DFT-PBEsol run on TiGeO4 (Cm), neutral H interstitial, 36-atom cell finished: net spin magnetization integrated over the cell = 1 μB, maximum atom-resolved spin moment = 0.145 μB
DFT (LDA) run on Ti₃Al (#194), substitutional sodium impurity at the titanium site (NaTi), 1 in every 18 substituted (remark: doubtful) finished: net spin magnetization integrated over the cell = 0.290 μB, maximum atom-resolved spin moment = 0.068 μB
DFT-PBEsol run on NaCaCrH₆ (#216), substitutional zinc impurity at the chromium site (ZnCr), 1 in every 4 substituted finished: net spin magnetization integrated over the cell = 10 μB, maximum atom-resolved spin moment = 2.120 μB
r2SCAN+rVV10 run on SrFeO2Cl (C2/m), neutral O vacancy (3-fold site), 30-atom cell (remark: not the ground state) finished: net spin magnetization integrated over the cell = 28 μB, maximum atom-resolved spin moment = 3.888 μB
DFT-r2SCAN run on Ge2Si5 (I-4m2), neutral Ge vacancy (site 1 of 2), 70-atom cell finished: net spin magnetization integrated over the cell = 0.000 μB, maximum atom-resolved spin moment = 0.000 μB
mBEEF run on rhombohedral KNbO3 (R3m), Ni substituting for Nb, 25% Ni (remark: doubtful) finished: net spin magnetization integrated over the cell = 1 μB
DFT-PBEsol run on β-HgS (#216), substitutional vanadium impurity at the mercury site, 1 in every 27 substituted (remark: doubtful: the moment doesn't fit the electron count, so bands are partly filled on this k-mesh) finished: net spin magnetization integrated over the cell = 2.25 μB, maximum atom-resolved spin moment = 1.653 μB
LDA+U run on Na₂TiTeO₆ (#148), neutral antisite titanium on the tellurium sublattice (TiTe), 40 atoms per supercell (remark: doubtful: the moment doesn't fit the electron count, so bands are partly filled on this k-mesh) finished: net spin magnetization integrated over the cell = 1.322 μB, maximum atom-resolved spin moment = 0.111 μB
DFT-r2SCAN run on NaAgF₆ (#148), neutral fluorine vacancy (VF), 32 atoms per supercell finished: net spin magnetization integrated over the cell = 1 μB, maximum atom-resolved spin moment = 0.451 μB
BLYP run on BaSrTiSe₄ (#11), substitutional niobium impurity at the titanium site (NbTi), 1 in every 4 substituted finished: net spin magnetization integrated over the cell = 0.997 μB, maximum atom-resolved spin moment = 0.618 μB
DFT-PBEsol run on Ruddlesden–Popper Sr3Ti2O7 (I4/mmm), Sc substituting for Ti, 1 in 8 (remark: doubtful: the moment doesn't fit the electron count, so bands are partly filled on this k-mesh) finished: net spin magnetization integrated over the cell = 0.756 μB, maximum atom-resolved spin moment = 0.072 μB
DFT (LDA) run on GeSb₂Te₄ (#160), substitutional palladium impurity at the antimony site (PdSb) (site 2 of 2), 1 in every 8 substituted (remark: doubtful) finished: net spin magnetization integrated over the cell = 0.013 μB, maximum atom-resolved spin moment = 0.003 μB
DFT-HSE06 run on PdFeCl₄ (#82), neutral antisite iron on the palladium sublattice (FePd), 24 atoms per supercell finished: net spin magnetization integrated over the cell = 20 μB, maximum atom-resolved spin moment = 3.658 μB
DFT (LDA) run on wolframite-type ScTaO₄, substitutional iridium impurity at the tantalum site (IrTa), dopant: Ir, 25% finished: net spin magnetization integrated over the cell = 2 μB, maximum atom-resolved spin moment = 1.036 μB
r2SCAN+rVV10 run on TaVPt₆ (#123), neutral antisite vanadium on the tantalum sublattice, 32 atoms per supercell (remark: doubtful) finished: net spin magnetization integrated over the cell = 9.18 μB
DFT-r2SCAN run on CsCuZrSe₃ (#63), substitutional bromine impurity at the selenium site (BrSe) (6-fold site), 1 in every 18 substituted finished: net spin magnetization integrated over the cell = 1 μB, maximum atom-resolved spin moment = 0.346 μB
PBEsol+U run on Ba3FeO4 (R-3c), neutral O vacancy (next to 1 Fe), 32-atom cell finished: net spin magnetization integrated over the cell = 16 μB, maximum atom-resolved spin moment = 3.574 μB
DFT-PBEsol run on In₃Ga₃As₂Sb₄ (#156), neutral antisite arsenic on the gallium sublattice (AsGa) (site 1 of 3), 36 atoms per supercell (remark: doubtful) finished: net spin magnetization integrated over the cell = 0.327 μB, maximum atom-resolved spin moment = 0.033 μB
DFT-PBEsol run on Gd₂Sn₂O₇ (#227), substitutional carbon impurity at the oxygen site (CO) (next to 4 Gd), 1 in every 28 substituted finished: net spin magnetization integrated over the cell = 58 μB, maximum atom-resolved spin moment = 6.880 μB
r2SCAN+D3(BJ) run on spinel SnGe₂N₄, neutral germanium vacancy (VGe), 28 atoms per supercell finished: net spin magnetization integrated over the cell = 4 μB, maximum atom-resolved spin moment = 0.611 μB
GAM run on Sr₂RuFeO₆ (#12), neutral iron vacancy (VFe), 40 atoms per supercell finished: net spin magnetization integrated over the cell = 23.92 μB, maximum atom-resolved spin moment = 3.930 μB
r2SCAN+rVV10 run on pyrochlore Sc₂Mn₂O₇, substitutional rhenium impurity at the manganese site (ReMn), 1 in every 8 substituted finished: net spin magnetization integrated over the cell = 24 μB, maximum atom-resolved spin moment = 2.760 μB
DFT-PBEsol run on In₃AlP₂Sb₂ (#42), neutral antimony vacancy (VSb), 32 atoms per supercell (remark: doubtful) finished: net spin magnetization integrated over the cell = 0.421 μB, maximum atom-resolved spin moment = 0.065 μB
DFT-PBEsol run on InCdBr₃ (#62), substitutional selenium impurity at the bromine site (SeBr) (2-fold site), 1 in every 24 substituted finished: net spin magnetization integrated over the cell = 1 μB, maximum atom-resolved spin moment = 0.250 μB